hexagonal TiC(10-10) in P63/mmc, 6.2 Å thick film by PBEsol -> surface energy σ 1.95 J m-2 [expt.: TiC (Fm-3m): mean surface energy = 1.19 J/m² (polycrystal)]